Computed values

r²SCAN gives δ1-molybdenum mononitride a density of electronic states g(E) within roughly 0.2 eV on either side of the Fermi level of 0.536 states/eV per atom, a ⟨vF⟩ of 6.409 10⁵ m/s and a structural energy difference relative to the P63mc form of 103.2 meV per atom.

HSE06 gives Hf2S3Se (space group P3m1, #156) (biaxial ε∥ = +3%, (0001) plane) a calculated energy band gap of 1.64 eV.

PBE gives Rh2NiAgAl12 (space group I4/mmm) a density of electronic states g(E) within roughly 0.4 eV on either side of the Fermi level of 0.359 states/eV per atom.

PBE+SOC predicts that a two-dimensional (2D) nanosheet of Hf2Se3Te has an E_vac − EF of 4.89 eV.

rev-vdW-DF2 gives MoWS4 (space group P-6m2, #187) a volume of 17.9 Å³/atom.

PET-OMAD-S (machine-learned potential) predicts that V4NbSi3 (space group I4/mcm, #140) (biaxial ε∥ = +2.4%, (001) plane) has a strain-induced change in total energy of 18.97 meV per atom and a direction-averaged in-plane stress σip (positive for tension) of 9.082 GPa.

LDA predicts that CuO (cupric oxide) (space group P42/mmc, #131) (constrained to the AgO lattice) has a density of electronic states g(E) within roughly 0.2 eV on either side of the Fermi level of 0.596 states/eV per atom and a ⟨vF⟩ of 2.864 10⁵ m/s.

optB86b-vdW predicts that HfTiGe2 (space group Cmmm) (remark: doubtful) has a ⟨vF⟩ of 4.019 10⁵ m/s.

LDA predicts that rocksalt titanium nitride (space group Fm-3m, #225) has a ΔEf of -2.19 eV per atom. Measurements on it find a formation enthalpy of -338 kJ/mol (fcc).

r²SCAN predicts that Sn4S2SeTe (space group C2/m, #12) (biaxial ε∥ = -0.5%, (100) plane) has a strain-induced change in total energy of 0.348 meV per atom and a direction-averaged in-plane stress σip (positive for tension) of -0.380 GPa.

r²SCAN predicts that Sn4PbGeSe6 (space group C2/m) has a ⟨d⟩ from the Se site to its 6 NNs of 2.997 Å.

revPBE+D3(BJ) gives Si3P4 (space group P63, #173) (remark: doubtful: it includes the strain energy of another functional's geometry) a structural energy difference relative to the I-43d form of 83.89 meV per atom.